Simulation summary

Formula & Space group & Case & observed & Functional & Remark & Surface energy σ [J/m2] \\
\hline
CaLaCuTe3(001) surface & P2_1/m, no. 11 & 9.6 Å thick & - & HSE06 hybrid DFT & - & 0.24 \\
VIr3 & Pm-3m & (311) surface, 6.9 Å film & - & DFT (PBEsol) & - & 3.61 \\
Y4Sc3(101) surface & I4/mmm, no. 139 & 13.6 Å thick & - & optPBE-vdW & doubtful: it includes the strain energy of another functional's geometry & 1.15 \\
AlBAs2(11-20) surface & R3m, no. 160 & 7.3 Å thick & - & HISS & doubtful: it includes the strain energy of another functional's geometry & 0.70 \\
HfFeGe & P4/nmm & (100) surface, 9.6 Å film & - & r2SCAN meta-GGA & doubtful & 1.97 \\
MgB4(001) surface & Pnma, no. 62 & 11.1 Å thick & - & DFT-LDA & doubtful: it includes the strain energy of another functional's geometry & 2.46 \\
W2B3(100) surface & Imm2, no. 44 & 12.1 Å thick & - & r²SCAN+SOC & doubtful: it includes the strain energy of another functional's geometry & 3.42 \\
Au4Cu5Zn(010) surface & C2/m, no. 12 & 5.8 Å thick & - & BLYP & doubtful: it includes the strain energy of another functional's geometry & 0.88 \\
Pb2SnS3(010) surface & Imm2, no. 44 & 8.8 Å thick & - & sX-LDA & doubtful: it includes the strain energy of another functional's geometry & 0.33 \\
Hf4C2AsTe(11-20) surface & P-6m2, no. 187 & 3.4 Å thick & - & r2SCAN meta-GGA & - & 1.40 \\
LaPtAl(001) surface & Pnma, no. 62 & 3.9 Å thick & - & MS-PBEl & doubtful: it includes the strain energy of another functional's geometry & 0.94 \\
CaMgPd & Pnma & (100) surface, 14.5 Å film & - & DFT-LDA & doubtful: it includes the strain energy of another functional's geometry & 1.15 \\
CdO(111) surface & Pm-3n, no. 223 & 3.6 Å thick & CdO (Fm-3m): mean surface energy 0.5 J/m² (rough surface enthalpy from heat of dissolution of powder, heat of solution calorimetry) & r2SCAN meta-GGA & - & 0.61 \\
In3AsSb2(010) surface & C2/m, no. 12 & 8.9 Å thick & - & r2SCAN meta-GGA & - & 0.35 \\
Mg2Ag2In(100) surface & P4/mbm, no. 127 & 7.5 Å thick & - & r2SCAN meta-GGA & - & 0.88 \\
ordered CdS0.2Se0.8(100) surface & I-4m2, no. 119 & 6.4 Å thick & - & DFT (PBEsol) & - & 0.39 \\